Calculated properties

| crystal | system | method | remark | isotropic hyperfine coupling a_iso of gallium-69 [MHz] | principal value of A(⁶⁹Ga) with the smallest magnitude [MHz] | intermediate-magnitude principal value of the ⁶⁹Ga hyperfine tensor [MHz] | principal ⁶⁹Ga HFCC (largest in magnitude) [MHz] |
|---|---|---|---|---|---|---|---|
| amorphous InGaZnO4 (cooled at 270 K/ps) | Ga atom (neighbours O at 1.84, 1.86, 1.87 and 1.88 Å; nearest metal Zn at 2.97 Å; 4.47 Å from the defect) at an O vacancy (charge +1; the missing O was bonded to 1 Ga and 2 Zn; nearest metals Ga at 1.6 Å, Zn at 2.0 Å, Zn at 2.4 Å, Ga at 2.7 Å and Ga at 2.7 Å) | r2SCAN | not checked against measurements; a learned potential made the glass; this method's Ga and In couplings were 30 to 70% too small in two measured radicals; the isotropic part lacks core polarization; this form is never the stable one in HSE06 | 86.1 | 82.8 | 83.4 | 92.1 |